Relaxed structures from a DFT study of interstitial Mo at the Frank partial of vacancy type in Si (Fd-3m)

They can include metastable forms and reference structures, such as a clean host or a free molecule. Learned potentials proposed many of the starting structures, and made any amorphous part.

The defect in the dipole's cell (MoSi616), relaxed in r2SCAN:
617
Lattice="21.269 -20.057 -2.2998 19.0102 20.057 1.6686 0 0 15.3992" pbc="T T T"
Si 33.992 -6.028 -0.566
Si 34.019 -3.627 -0.59
Si 36.26 -2.782 -0.61
Si 31.808 -7.033 -0.535
Si 29.352 -3.283 -0.485
Si 22.972 -13.419 -0.356
Si 22.987 -11.077 -0.362
Si 29.696 -10.621 -0.445
Si 25.21 -10.237 -0.394
Si 25.213 -7.902 -0.397
Si 20.719 -7.307 -0.359
Si 27.385 -6.966 -0.446
Si 20.711 -4.999 -0.36
Si 27.41 -4.647 -0.411
Si 22.912 -4.238 -0.369
Si 18.628 -1.138 -0.373
Si 18.425 -17.279 -0.322
Si 20.697 -16.537 -0.335
Si 20.719 -14.191 -0.332
Si 16.177 -13.311 -0.291
Si 16.186 -10.95 -0.287
Si 18.467 -10.341 -0.325
Si 18.481 -8.023 -0.336
Si 14.011 -6.871 -0.29
Si 14.032 -4.538 -0.328
Si 16.338 -4.163 -0.345
Si 22.869 -1.95 -0.287
Si 11.75 -9.699 -0.187
Si 11.721 -7.314 -0.158
Si 25.021 -1.171 -0.196
Si 24.768 1.098 -0.179
Si 7.345 -6.049 -0.078
Si 26.992 1.531 -0.111
Si 7.381 -3.634 -0.037
Si 9.653 -2.884 -0.044
Si 0.564 0.385 0.031
Si 2.811 -0.388 0.051
Si 7.31 0.431 0.136
Si 9.547 -0.352 0.245
Si 30.782 0.564 1.077
Si 32.969 -0.375 1.248
Si 32.884 -2.827 1.33
Si 13.195 -1.366 1.272
Si 39.696 -0.384 1.318
Si 37.452 0.395 1.302
Si 30.639 -6.321 1.385
Si 30.729 -3.873 1.372
Mo 29.209 -1.558 1.421
Si 15.475 -1.135 1.427
Si 30.593 3.003 1.407
Si 32.881 3.687 1.386
Si 32.912 6.101 1.421
Si 26.354 -13.289 1.542
Si 26.368 -10.922 1.529
Si 28.553 -9.931 1.489
Si 28.555 -7.555 1.482
Si 24.078 -7.213 1.539
Si 26.249 -4.037 1.529
Si 15.438 1.13 1.525
Si 28.545 7.375 1.5
Si 28.512 9.759 1.527
Si 21.848 -17.298 1.587
Si 24.108 -16.507 1.577
Si 17.306 -14.12 1.626
Si 24.123 -14.149 1.568
Si 19.58 -13.433 1.598
Si 19.598 -11.097 1.597
Si 21.847 -10.349 1.569
Si 15.104 -10.08 1.647
Si 21.857 -8.021 1.564
Si 15.101 -7.737 1.63
Si 17.391 -7.235 1.594
Si 17.415 -4.937 1.58
Si 24.057 -4.892 1.55
Si 19.636 -4.228 1.573
Si 12.961 -3.649 1.595
Si 19.659 -1.922 1.555
Si 26.463 -1.717 1.602
Si 21.815 -1.163 1.609
Si 17.547 1.949 1.597
Si 23.95 4.183 1.647
Si 26.245 4.604 1.643
Si 26.254 6.933 1.617
Si 24.065 10.987 1.619
Si 24.079 13.347 1.63
Si 12.83 -10.622 1.722
Si 21.725 1.139 1.672
Si 17.356 4.227 1.675
Si 12.768 4.422 1.739
Si 19.557 5.003 1.663
Si 19.539 7.31 1.674
Si 14.977 7.811 1.716
Si 21.777 8.038 1.651
Si 15 10.172 1.723
Si 21.786 10.357 1.651
Si 17.231 11.043 1.691
Si 17.255 13.396 1.692
Si 19.514 14.184 1.669
Si 19.545 16.533 1.678
Si 21.82 17.287 1.668
Si 8.403 -6.987 1.831
Si 10.648 -6.36 1.792
Si 10.656 -3.943 1.839
Si 27.82 0.393 1.79
Si 23.873 1.907 1.753
Si 12.788 6.802 1.758
Si 10.53 10.606 1.78
Si 3.962 -3.553 1.917
Si 6.235 -2.805 1.905
Si 10.69 3.139 1.935
Si 6.223 3.645 1.939
Si 6.229 6.035 1.913
Si 8.407 7.035 1.879
Si 6.19 -0.394 2.035
Si 3.951 0.398 1.987
Si 3.986 2.788 1.951
Si 10.568 0.673 2.227
Si 12.614 -0.119 3.139
Si 29.35 -3.325 3.227
Si 36.257 -2.782 3.246
Si 36.324 -0.389 3.222
Si 29.987 -0.319 3.197
Si 34.103 0.435 3.186
Si 31.808 -7.033 3.305
Si 33.992 -6.03 3.27
Si 34.013 -3.628 3.257
Si 34.021 2.846 3.298
Si 36.292 3.575 3.279
Si 29.694 -10.619 3.412
Si 27.382 -6.97 3.43
Si 27.403 -4.656 3.443
Si 16.48 -1.896 3.37
Si 14.226 1.586 3.444
Si 29.624 4.04 3.385
Si 29.621 6.444 3.413
Si 31.868 7.051 3.365
Si 18.426 -17.281 3.53
Si 20.698 -16.537 3.516
Si 20.719 -14.192 3.52
Si 22.972 -13.419 3.497
Si 22.987 -11.078 3.491
Si 18.473 -10.334 3.529
Si 25.21 -10.238 3.462
Si 18.488 -8.016 3.517
Si 25.21 -7.904 3.463
Si 20.727 -7.3 3.496
Si 20.722 -4.99 3.499
Si 14.032 -4.538 3.522
Si 16.339 -4.163 3.504
Si 22.926 -4.231 3.487
Si 22.923 -1.938 3.489
Si 25.095 -1.171 3.476
Si 18.63 -1.139 3.465
Si 18.558 1.16 3.522
Si 25.164 7.79 3.545
Si 25.159 10.132 3.537
Si 27.433 10.684 3.47
Si 16.189 -13.301 3.562
Si 16.194 -10.942 3.565
Si 14.012 -6.871 3.56
Si 24.97 1.098 3.63
Si 20.703 1.928 3.579
Si 27.325 3.72 3.574
Si 13.97 3.871 3.638
Si 20.655 4.236 3.581
Si 16.159 4.821 3.61
Si 22.872 4.957 3.572
Si 16.147 7.149 3.631
Si 22.881 7.258 3.572
Si 18.374 7.995 3.604
Si 18.385 10.328 3.609
Si 20.64 11.097 3.582
Si 13.872 13.275 3.648
Si 20.663 13.436 3.588
Si 16.106 14.139 3.621
Si 22.941 14.143 3.563
Si 16.13 16.504 3.617
Si 18.392 17.296 3.607
Si 11.751 -9.698 3.665
Si 11.721 -7.313 3.693
Si 11.649 7.497 3.696
Si 11.675 9.891 3.695
Si 13.855 10.895 3.653
Si 7.344 -6.048 3.772
Si 7.381 -3.634 3.812
Si 9.652 -2.884 3.805
Si 27.274 1.403 3.819
Si 9.55 6.313 3.805
Si 2.812 -0.387 3.902
Si 0.565 0.384 3.883
Si 7.36 2.866 3.868
Si 9.543 3.883 3.854
Si 7.309 0.432 3.986
Si 9.546 -0.352 4.095
Si 30.64 -3.859 5.147
Si 13.196 -1.366 5.12
Si 33.036 -0.405 5.108
Si 30.666 -6.306 5.229
Si 32.849 -2.843 5.165
Si 39.699 -0.385 5.172
Si 37.457 0.393 5.158
Si 30.877 0.533 5.182
Si 32.916 3.708 5.249
Si 28.561 -9.917 5.35
Si 28.586 -7.536 5.34
Si 15.477 -1.135 5.273
Si 30.647 3.024 5.297
Si 32.928 6.116 5.277
Si 21.851 -17.296 5.439
Si 24.11 -16.503 5.429
Si 24.128 -14.144 5.42
Si 26.358 -13.281 5.397
Si 19.606 -11.088 5.449
Si 26.377 -10.91 5.384
Si 21.858 -10.331 5.422
Si 21.873 -7.999 5.42
Si 17.389 -7.234 5.444
Si 24.097 -7.169 5.397
Si 17.414 -4.936 5.431
Si 24.103 -4.84 5.409
Si 19.634 -4.226 5.423
Si 26.296 -3.921 5.382
Si 12.961 -3.649 5.445
Si 19.686 -1.92 5.378
Si 21.853 -1.165 5.41
Si 15.437 1.13 5.372
Si 17.546 1.948 5.439
Si 28.545 7.384 5.357
Si 28.511 9.765 5.381
Si 17.311 -14.119 5.48
Si 19.586 -13.427 5.451
Si 15.101 -10.082 5.498
Si 15.1 -7.738 5.481
Si 26.13 -1.609 5.505
Si 21.765 1.136 5.482
Si 23.928 1.88 5.538
Si 17.357 4.227 5.522
Si 23.957 4.163 5.484
Si 26.248 4.591 5.492
Si 19.558 5.003 5.508
Si 26.259 6.924 5.461
Si 19.538 7.31 5.522
Si 21.776 8.037 5.499
Si 21.786 10.357 5.5
Si 17.23 11.043 5.539
Si 24.065 10.989 5.468
Si 24.078 13.348 5.479
Si 17.255 13.396 5.54
Si 19.513 14.184 5.518
Si 19.544 16.534 5.528
Si 21.82 17.288 5.518
Si 12.827 -10.626 5.574
Si 10.647 -6.359 5.642
Si 12.767 4.422 5.588
Si 12.787 6.802 5.606
Si 14.977 7.81 5.565
Si 15 10.172 5.57
Si 10.53 10.607 5.623
Si 8.402 -6.986 5.681
Si 10.656 -3.942 5.688
Si 8.407 7.036 5.734
Si 3.96 -3.551 5.767
Si 6.234 -2.804 5.755
Si 27.737 0.109 5.829
Si 3.952 0.398 5.839
Si 3.986 2.789 5.803
Si 10.69 3.138 5.785
Si 6.223 3.645 5.792
Si 6.228 6.036 5.767
Si 6.191 -0.393 5.886
Si 10.569 0.672 6.077
Si 29.723 -0.661 6.87
Si 12.616 -0.121 6.988
Si 33.998 -6.039 7.121
Si 33.996 -3.641 7.094
Si 29.571 -3.146 7.12
Si 36.246 -2.79 7.09
Si 36.334 -0.396 7.081
Si 34.115 0.419 7.06
Si 36.301 3.575 7.134
Si 31.819 -7.043 7.151
Si 16.496 -1.895 7.209
Si 34.034 2.836 7.157
Si 29.615 4.026 7.243
Si 31.863 7.045 7.218
Si 22.986 -13.396 7.347
Si 23.012 -11.045 7.341
Si 29.701 -10.62 7.265
Si 25.24 -10.18 7.312
Si 25.27 -7.822 7.311
Si 20.719 -7.305 7.347
Si 27.459 -6.82 7.273
Si 20.717 -4.998 7.347
Si 27.493 -4.44 7.293
Si 22.918 -4.232 7.338
Si 18.651 -1.14 7.297
Si 14.226 1.587 7.291
Si 29.615 6.434 7.264
Si 27.431 10.686 7.321
Si 18.434 -17.279 7.383
Si 20.706 -16.529 7.368
Si 20.731 -14.179 7.371
Si 16.175 -13.316 7.412
Si 16.185 -10.954 7.415
Si 18.466 -10.342 7.378
Si 18.481 -8.023 7.368
Si 14.011 -6.87 7.41
Si 14.032 -4.537 7.371
Si 16.338 -4.161 7.354
Si 22.787 -1.947 7.379
Si 24.9 -1.135 7.423
Si 18.574 1.16 7.353
Si 20.723 1.924 7.397
Si 27.314 3.684 7.411
Si 20.655 4.232 7.424
Si 22.872 4.945 7.411
Si 22.883 7.248 7.413
Si 25.164 7.787 7.386
Si 25.158 10.13 7.382
Si 20.639 11.097 7.431
Si 20.662 13.436 7.438
Si 22.939 14.145 7.412
Si 11.748 -9.7 7.515
Si 11.72 -7.313 7.542
Si 24.856 1.134 7.525
Si 13.97 3.872 7.487
Si 16.16 4.821 7.458
Si 16.146 7.149 7.48
Si 11.65 7.497 7.544
Si 18.373 7.995 7.452
Si 11.676 9.891 7.541
Si 18.384 10.328 7.458
Si 13.855 10.894 7.5
Si 13.871 13.274 7.49
Si 16.105 14.138 7.468
Si 16.132 16.502 7.468
Si 18.394 17.296 7.458
Si 7.343 -6.047 7.621
Si 7.381 -3.633 7.662
Si 9.653 -2.883 7.654
Si 0.568 0.385 7.735
Si 27.132 1.384 7.689
Si 7.362 2.865 7.719
Si 9.545 3.881 7.705
Si 9.552 6.311 7.657
Si 2.813 -0.388 7.754
Si 7.311 0.432 7.837
Si 9.548 -0.352 7.945
Si 32.953 -0.417 8.932
Si 30.716 0.377 8.851
Si 32.885 -2.858 9.034
Si 13.212 -1.366 8.968
Si 39.703 -0.386 9.024
Si 37.463 0.393 9.013
Si 30.691 -6.317 9.089
Si 30.708 -3.883 9.058
Si 15.496 -1.135 9.12
Si 30.61 2.924 9.11
Si 32.88 3.668 9.093
Si 32.91 6.087 9.125
Si 26.36 -13.272 9.243
Si 26.383 -10.897 9.231
Si 28.563 -9.898 9.191
Si 28.595 -7.508 9.186
Si 24.108 -7.152 9.241
Si 26.3 -3.872 9.236
Si 15.445 1.131 9.213
Si 28.539 7.377 9.206
Si 28.509 9.761 9.23
Si 21.854 -17.294 9.289
Si 24.113 -16.499 9.278
Si 17.307 -14.122 9.327
Si 24.131 -14.137 9.268
Si 19.584 -13.426 9.299
Si 19.608 -11.087 9.297
Si 21.862 -10.324 9.269
Si 15.096 -10.088 9.346
Si 21.881 -7.992 9.265
Si 15.094 -7.743 9.33
Si 17.382 -7.239 9.293
Si 17.409 -4.941 9.28
Si 24.111 -4.823 9.254
Si 19.628 -4.229 9.273
Si 12.962 -3.647 9.294
Si 19.632 -1.923 9.251
Si 21.779 -1.159 9.305
Si 21.698 1.141 9.347
Si 17.556 1.945 9.275
Si 23.94 4.177 9.343
Si 26.237 4.588 9.324
Si 26.251 6.921 9.302
Si 21.777 8.031 9.343
Si 21.785 10.352 9.347
Si 24.062 10.991 9.312
Si 24.077 13.35 9.326
Si 12.823 -10.634 9.421
Si 26.092 -1.574 9.372
Si 23.839 1.902 9.426
Si 17.358 4.224 9.37
Si 12.769 4.424 9.439
Si 19.558 4.999 9.354
Si 19.538 7.307 9.368
Si 14.977 7.811 9.415
Si 14.998 10.173 9.42
Si 17.229 11.043 9.389
Si 17.251 13.396 9.391
Si 19.511 14.183 9.369
Si 19.542 16.533 9.381
Si 21.818 17.287 9.37
Si 8.402 -6.985 9.53
Si 10.648 -6.357 9.491
Si 10.656 -3.94 9.537
Si 12.787 6.805 9.457
Si 10.537 10.604 9.475
Si 3.962 -3.554 9.617
Si 6.235 -2.805 9.605
Si 10.693 3.136 9.634
Si 6.225 3.646 9.642
Si 6.232 6.036 9.618
Si 8.411 7.035 9.586
Si 6.192 -0.394 9.736
Si 27.688 0.153 9.698
Si 3.954 0.398 9.69
Si 3.987 2.789 9.653
Si 10.576 0.67 9.926
Si 29.686 -0.661 10.712
Si 12.626 -0.119 10.834
Si 36.305 -0.393 10.917
Si 34.071 0.412 10.879
Si 31.814 -7.029 11.029
Si 33.998 -6.036 10.983
Si 33.995 -3.64 10.976
Si 29.555 -3.132 10.976
Si 36.243 -2.788 10.953
Si 34.021 2.826 10.998
Si 36.291 3.571 10.98
Si 29.702 -10.62 11.105
Si 27.457 -6.818 11.12
Si 27.49 -4.439 11.139
Si 16.484 -1.897 11.075
Si 14.241 1.587 11.139
Si 29.607 3.994 11.064
Si 29.611 6.413 11.102
Si 31.855 7.035 11.063
Si 18.427 -17.278 11.229
Si 20.702 -16.529 11.215
Si 20.729 -14.179 11.218
Si 22.985 -13.396 11.195
Si 23.011 -11.045 11.188
Si 18.465 -10.343 11.225
Si 25.24 -10.179 11.159
Si 18.48 -8.024 11.214
Si 25.269 -7.821 11.157
Si 20.718 -7.306 11.191
Si 20.716 -4.999 11.194
Si 14.029 -4.539 11.22
Si 16.334 -4.164 11.203
Si 22.917 -4.231 11.186
Si 22.779 -1.947 11.242
Si 18.634 -1.14 11.179
Si 18.539 1.16 11.213
Si 25.156 7.798 11.225
Si 25.155 10.137 11.226
Si 27.43 10.687 11.168
Si 16.172 -13.318 11.258
Si 16.183 -10.956 11.262
Si 14.008 -6.872 11.259
Si 24.891 -1.132 11.303
Si 20.678 1.928 11.263
Si 27.297 3.717 11.252
Si 13.973 3.87 11.336
Si 20.646 4.235 11.278
Si 16.162 4.819 11.308
Si 22.862 4.953 11.271
Si 16.148 7.148 11.33
Si 22.875 7.255 11.268
Si 18.376 7.992 11.301
Si 18.385 10.326 11.308
Si 20.64 11.094 11.279
Si 13.869 13.274 11.349
Si 20.662 13.433 11.287
Si 16.103 14.137 11.322
Si 22.94 14.141 11.262
Si 16.117 16.5 11.32
Si 18.385 17.295 11.308
Si 11.747 -9.701 11.362
Si 11.719 -7.314 11.391
Si 24.801 1.137 11.38
Si 11.65 7.5 11.397
Si 11.675 9.896 11.399
Si 13.856 10.895 11.353
Si 7.344 -6.048 11.472
Si 7.382 -3.634 11.512
Si 9.653 -2.884 11.505
Si 27.061 1.437 11.528
Si 9.555 6.306 11.505
Si 2.815 -0.388 11.604
Si 0.57 0.387 11.586
Si 7.364 2.863 11.568
Si 9.547 3.878 11.553
Si 7.312 0.43 11.685
Si 9.55 -0.353 11.794
Si 30.731 0.375 12.688
Si 13.198 -1.364 12.82
Si 32.965 -0.408 12.788
Si 32.854 -2.839 12.905
Si 39.693 -0.384 12.867
Si 37.446 0.394 12.851
Si 30.603 2.918 12.944
Si 32.872 3.667 12.935
Si 28.561 -9.916 13.031
Si 28.588 -7.535 13.027
Si 30.658 -6.283 12.959
Si 30.635 -3.821 12.969
Si 15.478 -1.134 12.977
Si 32.907 6.085 12.971
Si 28.537 7.377 13.043
Si 21.85 -17.296 13.136
Si 24.11 -16.504 13.125
Si 24.128 -14.144 13.115
Si 19.583 -13.427 13.147
Si 26.358 -13.281 13.088
Si 19.606 -11.088 13.144
Si 26.378 -10.91 13.076
Si 21.859 -10.329 13.116
Si 21.875 -7.995 13.11
Si 17.384 -7.239 13.142
Si 24.1 -7.159 13.085
Si 17.407 -4.941 13.128
Si 24.111 -4.826 13.099
Si 19.625 -4.23 13.12
Si 26.306 -3.887 13.092
Si 12.961 -3.648 13.144
Si 19.658 -1.925 13.119
Si 15.442 1.131 13.075
Si 17.552 1.948 13.146
Si 26.241 6.951 13.143
Si 28.509 9.76 13.074
Si 17.306 -14.12 13.175
Si 15.097 -10.087 13.194
Si 15.095 -7.743 13.178
Si 26.137 -1.571 13.223
Si 21.814 -1.164 13.187
Si 21.67 1.137 13.2
Si 17.356 4.226 13.224
Si 23.932 4.176 13.198
Si 26.219 4.631 13.155
Si 19.556 5.002 13.211
Si 19.538 7.309 13.223
Si 21.776 8.036 13.199
Si 21.785 10.356 13.199
Si 17.231 11.041 13.239
Si 24.065 10.986 13.165
Si 24.078 13.346 13.178
Si 17.252 13.394 13.242
Si 19.512 14.182 13.218
Si 19.544 16.532 13.226
Si 21.82 17.286 13.216
Si 12.823 -10.631 13.269
Si 10.648 -6.359 13.341
Si 23.801 1.899 13.284
Si 12.77 4.421 13.288
Si 12.789 6.802 13.307
Si 14.979 7.81 13.265
Si 15 10.173 13.272
Si 10.535 10.612 13.336
Si 8.402 -6.988 13.38
Si 10.656 -3.943 13.388
Si 8.411 7.035 13.428
Si 3.961 -3.554 13.466
Si 6.235 -2.806 13.454
Si 27.67 0.236 13.488
Si 3.955 0.398 13.538
Si 3.988 2.789 13.501
Si 10.693 3.136 13.484
Si 6.225 3.646 13.489
Si 6.232 6.036 13.463
Si 6.193 -0.395 13.585
Si 10.57 0.671 13.777
Si 29.658 -0.534 14.563
Si 12.616 -0.12 14.688
Si 34.084 0.424 14.732
Si 36.312 -0.391 14.768
Si 34.017 2.836 14.843
Si 36.289 3.574 14.828
Si 16.479 -1.896 14.923
Si 29.597 4.014 14.893
Si 29.608 6.425 14.944
Si 31.855 7.039 14.909
Si 14.229 1.587 14.994
Si 27.432 10.683 15.018
Si 18.557 1.162 15.078
Si 20.702 1.929 15.138
Si 27.28 3.792 15.078
Si 20.651 4.236 15.133
Si 22.866 4.959 15.124
Si 22.879 7.259 15.121
Si 25.163 7.789 15.09
Si 25.158 10.131 15.084
Si 20.64 11.096 15.131
Si 20.663 13.435 15.137
Si 22.941 14.141 15.112
Si 13.97 3.871 15.188
Si 16.16 4.821 15.161
Si 16.147 7.149 15.181
Si 11.651 7.496 15.246
Si 18.375 7.994 15.154
Si 11.677 9.89 15.249
Si 18.385 10.327 15.159
Si 13.856 10.895 15.205
Si 13.871 13.275 15.205
Si 16.106 14.138 15.172
Si 16.135 16.502 15.167
Si 18.395 17.296 15.154
Si 7.362 2.864 15.417
Si 9.545 3.881 15.402
Si 9.553 6.31 15.353
